Calculated properties

Crystal  System  Functional  Remark  Result
bare W(110)  reaction Mo(NMe2)4 → C8H23MoN4* + H* (by C-H scission; Mo(NMe2)4 = tetrakis(dimethylamido)molybdenum) at a full inhibitor layer of acetic acid (bound by AcOH → C2H3O2* + ½ H2; 7.4 per nm²), 1.48 nm² cell  r²SCAN+rVV10  not checked against measurements; from a constrained structure, not a true saddle; the inhibitors move aside, over an unknown barrier  transition-state energy (relative to the separated reactants) 4.11 eV; activation barrier (from the adsorbed state) 4.66 eV; shift of the transition-state energy by the inhibitor (inhibited less uninhibited surface, each at its best site) 8.50 eV
amorphous SiO2 with 4.1 OH per nm²  reaction O-H* + HfCpCl3 → O-Hf(C5H5)Cl2* + HCl (HfCpCl3 = trichloro(cyclopentadienyl)hafnium), 1.45 nm² cell, gas at 10 Pa  transition-state theory on optB88-vdW//r²SCAN+rVV10  r2SCAN+rVV10 missed its lab check on sticking probabilities; a lower path may exist; one patch of a glass that a learned potential made; the slab has a lower form  log10 of the net rate per site in s⁻¹, ignoring competing reactions (150 °C) 4.0; log10 of the net rate per site in s⁻¹, ignoring competing reactions (250 °C) 3.1; log10 of the net rate per site in s⁻¹, ignoring competing reactions (350 °C) 2.3; log10 of the net rate per site in s⁻¹, ignoring competing reactions (450 °C) 1.6
Ta(110) with 3.3 Cl/nm² on the terrace  etch step *TaCl3 + *Cl → TaCl4(g) (the Ta is an adatom, and takes Cl from the terrace), 1.23 nm² supercell  r²SCAN+rVV10  not checked against measurements  reaction energy (to the adsorbed product in its lowest form found) 0.45 eV
organosilicate glass (SiCOH) with CH3/Si = 2/3 (Si27C18O45H54 model)  one HF molecule, at the minimum-energy site of one simulation cell, centre 2.61 Å from the closest atom of the guest-free glass, closest contact H···O = 1.69 Å  r²SCAN+rVV10  not checked against measurements; the glass is a bond-switching model  solution energy (from the free gas, negative if bound) -0.54 eV; zero-point correction to the solution energy 0.07 eV